Simulation summary

r²SCAN predicts that NaI3O8 (#81) has an effective hole mass parallel to the ab plane of 3.9 m0 and a mh* (∥ c) of 4.2 m0.
r2SCAN+rVV10 gives IrH2Cl6 (#15) a Néel temperature TN of 5.0 K, a MFA critical temperature Tc of 8.9 K, a Weiss temperature θW of -8.9 K, a magnon bandwidth of 4.6 meV, a maximum magnon velocity of 2.4 km s⁻¹ and a spin-wave velocity along the slowest direction of 1.6 km s⁻¹.
r²SCAN predicts that LaNiPtGa2 intermetallic (#129) has a N_5d(EF) of La in states/(eV·La atom) of 0.73, a N_4f(EF) of La in states/(eV·La atom) of 0.083, a N_3d(EF) of Ni in states/(eV·Ni atom) of 0.58, a N_5d(EF) of Pt in states/(eV·Pt atom) of 0.21, a N_4s(EF) of Ga in states/(eV·Ga atom) of 0.052 and a N_4p(EF) of Ga in states/(eV·Ga atom) of 0.51.
r²SCAN gives LaCrSi2 (Cmcm) a number of electrons in occupied 3p states per Si atom of 2.9 and a centroid of the occupied Si 3p PDOS (EF = 0) of -3.31 eV.
r²SCAN gives Sr6Ag2Au (P21/c) a ρ × λ (worst axis) of 40.4 ×10⁻¹⁶ Ω m².
r²SCAN predicts that niobium vanadium carbide (NbVC2) (#166) has an electric field gradient (EFG) Vzz at niobium nuclei of 1.19 ×10²¹ V/m², an EFG asymmetry parameter η at the Nb site of 0.08, an absolute value of the nuclear quadrupole coupling constant of niobium of 9.17 MHz, a highest Nb NQR frequency of 1.53 MHz, an electric field gradient (EFG) Vzz at vanadium nuclei of -0.74 ×10²¹ V/m² and an EFG asymmetry parameter η at the V site of 0.18.
r²SCAN predicts that Ga2BaB2O7 (#63) has an E_f of -2.6 eV per atom.
r2SCAN+rVV10 predicts that K8As2Se (Immm) has an electron effective mass for density of states calculations of 0.21 m0, a 300 K effective density of conduction-band states NC of 2.4e+18 cm⁻³, a gap to the next-higher conduction band of 1.16 eV, an effective mass (holes) of 4.4 m0, a hole density-of-states effective mass of 7.5 m0 and a VB effective density of states at 300 K of 5.1e+20 cm⁻³.
r²SCAN gives Ba3Si5 (Cmcm) a N_5d(EF) of Ba in states/(eV·Ba atom) of 0.54 and a N_3p(EF) of Si in states/(eV·Si atom) of 0.31.
r²SCAN gives Sc2IrGa intermetallic (#123) an electric field gradient (EFG) Vzz at scandium nuclei of 0.16 ×10²¹ V/m², an EFG asymmetry parameter η at the Sc site of 0.00, an absolute value of the nuclear quadrupole coupling constant of scandium of 0.877 MHz, a highest Sc NQR frequency of 0.188 MHz, an electric field gradient (EFG) Vzz at gallium nuclei of 1.42 ×10²¹ V/m² and an EFG asymmetry parameter η at the Ga site of 0.00.
r²SCAN gives V5Mo4Al intermetallic (#123) an average Bader volume per V atom of 11.3 Å³, an average Bader volume per Mo atom of 18.1 Å³ and an average Bader volume per Al atom of 14.5 Å³.
r²SCAN predicts that TiNb4B6 (Cmmm) has a density of electronic states at εF of 0.20 per eV per atom.
r²SCAN gives Mg4Pd3Pt2 intermetallic (#164) a plasma energy of 5.27 eV, a vF,rms of 7.51 ×10⁵ m/s, a figure of merit ρ0λ of 13.9 ×10⁻¹⁶ Ω m², a lowest Drude plasma frequency of 5.25 eV, a largest intraband plasma frequency of 5.29 eV and a product of resistivity and electron mean free path along the most favourable axis of 13.6 ×10⁻¹⁶ Ω m².
HSE06 predicts that cesium lead oxide (CsPb2O4) (#160) has a calculated min. direct gap of 2.79 eV, a calculated band gap with SOC of 2.77 eV and a calculated direct band gap with SOC of 2.80 eV.
r2SCAN with spin–orbit coupling gives zinc scandium indium selenide (ZnScInSe3) (#11) a SOC-induced valence-band spin splitting of 0.00 meV, a valence-band spin-splitting coefficient α of 0.00 eV Å, a magnitude of the conduction-band spin splitting of 0.00 meV and a spin-splitting coefficient α for conduction electrons of 0.00 eV Å.
r²SCAN gives hafnium nickel boride (HfNi2B4) (#71) a density of electronic states at εF of 0.40 per eV per atom.